First-principles data

gas-phase dissociative electron attachment e⁻ + Co(vtms)(CO)(NO) → Co(vtms)(CO) + NO⁻, vtms: vinyltrimethylsilane
functional: B2GP-PLYP-D3(BJ)//ωB97X-D3(BJ)
remark: not checked against measurements; spin-contaminated; an electronic state is unsure
thermochemical threshold at 0 K: 1.96 eV

gas-phase ion-pair formation e⁻ + OsCp2 → OsCp⁺ + Cp⁻ + e⁻
functional: CCSD(T)//ωB97X-D3(BJ)
remark: not checked against measurements
thermochemical threshold at 0 K: 11.09 eV

the gas-phase dissociative ionization e⁻ + MgCp2(NH3) → MgCp2 + NH3⁺ + 2 e⁻
functional: B2GP-PLYP-D3(BJ)//ωB97X-D3(BJ)
remark: not checked against measurements
thermochemical threshold at 0 K: 10.40 eV

the gas-phase ion-pair formation e⁻ + TaEtCl3 → TaCl3⁻ + C2H5⁺ + e⁻
functional: CCSD(T)//ωB97X-D3(BJ)
remark: not checked against measurements; a ground state's spin is unsure
thermochemical threshold at 0 K: 9.44 eV

gas-phase dissociative ionization e⁻ + LaH(iPr)2 → La(iPr)2⁺ + H + 2 e⁻
functional: B2GP-PLYP-D3(BJ)//ωB97X-D3(BJ)
remark: not checked against measurements
thermochemical threshold at 0 K: 7.23 eV

gas-phase ion-pair formation e⁻ + Se(NH2)(NHtBu) → Se(NH2)⁻ + NHtBu⁺ (rearranged) + e⁻
functional: r2SCAN-D4//ωB97X-D3(BJ)
remark: not checked against measurements
thermochemical threshold at 0 K: 5.74 eV

gas-phase dissociative ionization e⁻ + SnCl2(NMe2)2 → SnCl2(NMe2) + NMe2⁺ (rearranged) + 2 e⁻
functional: r2SCAN-D4//ωB97X-D3(BJ)
remark: not checked against measurements
thermochemical threshold at 0 K: 7.71 eV

gas-phase ion-pair formation e⁻ + SbCl3(OMe2) → SbCl2(OMe2)⁺ + Cl⁻ + e⁻
functional: B2GP-PLYP-D3(BJ)//ωB97X-D3(BJ)
remark: not checked against measurements
thermochemical threshold at 0 K: 6.49 eV

the gas-phase dissociative ionization e⁻ + AcOtBu → CH3C(O)OC(CH3)2⁺ + CH3 + 2 e⁻, parent molecule: tert-butyl acetate
functional: CCSD(T)//ωB97X-D3(BJ)
thermochemical threshold at 0 K: 10.08 eV

gas-phase dissociative electron attachment e⁻ + Si(OMe)3(dmae) → Si(OMe)3 + dmae⁻, dmae: 2-dimethylaminoethoxo
functional: ωB97M-V//ωB97X-D3(BJ)
remark: not checked against measurements
thermochemical threshold at 0 K: 3.68 eV

the gas-phase dissociative ionization e⁻ + SeMe(OSiMe3) → Se(OSiMe3)⁺ + CH3 + 2 e⁻
functional: r2SCAN-D4//ωB97X-D3(BJ)
remark: not checked against measurements
thermochemical threshold at 0 K: 10.29 eV

the gas-phase dissociative ionization e⁻ + SbH(iPr)2 → SbH(iPr) + iPr⁺ + 2 e⁻
functional: CCSD(T)//ωB97X-D3(BJ)
remark: not checked against measurements
thermochemical threshold at 0 K: 9.63 eV

gas-phase dissociative electron attachment e⁻ + LaH(NMe2)2 → La(NMe2)2 + H⁻
functional: PBE0-D3(BJ)//ωB97X-D3(BJ)
remark: not checked against measurements
thermochemical threshold at 0 K: 2.19 eV

the gas-phase dissociative electron attachment e⁻ + GeMe(OMe)2 → Ge(OMe)2 + CH3⁻
functional: CCSD(T)//ωB97X-D3(BJ)
remark: not checked against measurements
thermochemical threshold at 0 K: 0.90 eV

gas-phase dissociative electron attachment e⁻ + SiMe2(OtBu) → SiMe2⁻ + OtBu
functional: CCSD(T)//ωB97X-D3(BJ)
remark: not checked against measurements
thermochemical threshold at 0 K: 3.40 eV

gas-phase dissociative electron attachment e⁻ + Y(iPr)Cl2 → Y(iPr)Cl + Cl⁻
functional: B2GP-PLYP-D3(BJ)//ωB97X-D3(BJ)
remark: not checked against measurements
thermochemical threshold at 0 K: 1.87 eV

dissociative electron attachment to gas-phase LaCl$_3$(CO) producing LaCl$_3$⁻ and CO
functional: PBE0-D3(BJ)//ωB97X-D3(BJ)
remark: not checked against measurements
thermochemical threshold at 0 K: -0.97 eV

the gas-phase dissociative ionization e⁻ + AlMe2(hmds) → AlMe(hmds) + CH3⁺ + 2 e⁻, hmds: bis(trimethylsilyl)amido
functional: B2GP-PLYP-D3(BJ)//ωB97X-D3(BJ)
remark: not checked against measurements
thermochemical threshold at 0 K: 13.31 eV

gas-phase dissociative ionization e⁻ + BCl2(OtBu) → BCl(OtBu)⁺ + Cl + 2 e⁻
functional: CCSD(T)//ωB97X-D3(BJ)
remark: not checked against measurements
thermochemical threshold at 0 K: 11.14 eV

the gas-phase dissociative electron attachment e⁻ + Sn(dmae)2 → Sn(dmae) + dmae⁻, dmae: 2-dimethylaminoethoxo
functional: PBE0-D3(BJ)//ωB97X-D3(BJ)
remark: not checked against measurements
thermochemical threshold at 0 K: 2.18 eV

gas-phase ion-pair formation e⁻ + Ge(NMe2)2 → Ge(NMe2)⁻ + NMe2⁺ (rearranged) + e⁻
functional: CCSD(T)//ωB97X-D3(BJ)
remark: not checked against measurements; a ground state's spin is unsure
thermochemical threshold at 0 K: 8.39 eV

gas-phase dissociative ionization e⁻ + CoCp(NH3) → CoCp + NH3⁺ + 2 e⁻
functional: CCSD(T)//ωB97X-D3(BJ)
remark: not checked against measurements; some of this molecule's thresholds have a large triples correction
thermochemical threshold at 0 K: 11.55 eV

gas-phase dissociative electron attachment e⁻ + SnF(hmds) → Sn(hmds)⁻ + F, hmds: bis(trimethylsilyl)amido
functional: ωB97M-V//ωB97X-D3(BJ)
remark: not checked against measurements
thermochemical threshold at 0 K: 4.20 eV

BCl$_2$⁺ + hmds + 2 e⁻ channel of gas-phase electron-impact ionization of BCl$_2$(hmds), hmds: bis(trimethylsilyl)amido
functional: B2GP-PLYP-D3(BJ)//ωB97X-D3(BJ)
remark: not checked against measurements
thermochemical threshold at 0 K: 12.96 eV

gas-phase ion-pair formation e⁻ + Sn(hmds)(OH) → Sn(hmds)⁺ + OH⁻ + e⁻, hmds: bis(trimethylsilyl)amido
functional: r2SCAN-D4//ωB97X-D3(BJ)
remark: not checked against measurements
thermochemical threshold at 0 K: 8.07 eV

the gas-phase dissociative electron attachment e⁻ + AlMe2(CH2Ph) → AlMe2 + CH2Ph⁻
functional: CCSD(T)//ωB97X-D3(BJ)
remark: not checked against measurements
thermochemical threshold at 0 K: 2.19 eV

ion-pair production in the gas phase (e + Ni(C$_2$H$_4$)(CO)$_2$ → CO⁺ + Ni(C$_2$H$_4$)(CO)⁻ + e)
functional: CCSD(T)//ωB97X-D3(BJ)
remark: not checked against measurements; some of this molecule's thresholds have a large triples correction; spin-contaminated
thermochemical threshold at 0 K: 15.32 eV

dissociative ionization of gas-phase TeH(NiPr$_2$) by electron impact to give Te(NiPr$_2$)⁺ + H + 2e⁻
functional: r2SCAN-D4//ωB97X-D3(BJ)
remark: not checked against measurements; a ground state's spin is unsure
thermochemical threshold at 0 K: 9.36 eV

Nb(iPr)F$_4$ + e⁻ → NbF$_4$ + (CH3)2CH⁻ (gas phase)
functional: ωB97M-V//ωB97X-D3(BJ)
remark: not checked against measurements
thermochemical threshold at 0 K: 2.35 eV

gas-phase dissociative electron attachment e⁻ + BMe2(acac) → BMe(acac) + CH3⁻, acac: acetylacetonato
functional: r2SCAN-D4//ωB97X-D3(BJ)
remark: not checked against measurements
thermochemical threshold at 0 K: 2.16 eV

gas-phase ion-pair formation e⁻ + Se(OH)(OtBu) → Se(OtBu)⁺ + OH⁻ + e⁻
functional: ωB97M-V//ωB97X-D3(BJ)
remark: not checked against measurements
thermochemical threshold at 0 K: 9.35 eV

the gas-phase dissociative electron attachment e⁻ + Ti(SiH3)(NMe2)3 → Ti(SiH3)(NMe2)2 + NMe2⁻
functional: B2GP-PLYP-D3(BJ)//ωB97X-D3(BJ)
remark: not checked against measurements
thermochemical threshold at 0 K: 3.42 eV